r2SCAN gives LuCuO2 (space group R-3m, No. 166) an average volume per atom of 14 A^3/atom.

r2SCAN gives Y2InN (space group Cmcm) a surface energy of the most stable facet and termination of 1.03 J/m² and a work function Φ for the most stable facet and termination of 3.00 eV.

r2SCAN predicts that the xenotime-type DyAsO4(310) surface has a surface formation energy of 0.9 J/m².

r2SCAN gives Zr4CoCu (space group I422, No. 97) a modulus of elasticity in shear of 21 GPa and an E of 60 GPa.

HSE06 predicts that CsAlTiO4 (space group Imm2) has a calculated Eg^dir of 5.86 eV and a calculated fundamental gap including spin–orbit effects of 5.81 eV.

HSE06 predicts that Cd4ZnSe5 (space group I-4) has a calculated band gap of 1.6 eV.

r2SCAN+U+rVV10 predicts that the (10-14) surface of PbNi(BO3)2 (space group R-3) has a semilocal EA of 5.62 eV and an ionisation energy I at the semilocal level of 7.56 eV.

band alignment (HSE06, as a correction to r2SCAN+rVV10) gives the MgTe(110) surface (space group F-43m, No. 216) an energy difference EC − E(H⁺/H₂) at pH 7 (HSE06, vacuum scale) of 1.18 eV, an OER driving force of photogenerated holes at pH 7 from HSE06 of 1.08 eV and a HSE06 limiting driving force for water splitting at pH 7 on the most stable surface of 1.08 eV.